Simulation summary

Compound, Space group, Functional, Result
In5AgSc6, "Cmmm, no. 65", r2SCAN, shortest Sc–In distance 3.05 Å; shortest Sc–Ag distance 3.08 Å
IrFrTeO6, "Imma, no. 74", r2SCAN, maximum spin moment within an atomic sphere 0.66 μB; energy difference E_non-AM − EAM between the most stable non-altermagnetic and altermagnetic orders -2.2 meV per magnetic atom